HSE06-D3(BJ)//r²SCAN+rVV10 gives the reaction O-H* + MoOCl4 → O-MoCl4(OH)* (addition across a double bond) on α-cristobalite SiO2(101) with 4.9 single silanols per nm² (1.63 nm² cell) (remark: not checked against measurements; a higher saddle may lie on the way) an activation barrier relative to the adsorbed state of 1.14 eV, an ETS − E(separated reactants) of 0.14 eV, a reverse barrier of 0.50 eV and an energetic span δE, max(Ej − Ei) with state j after state i of 1.14 eV.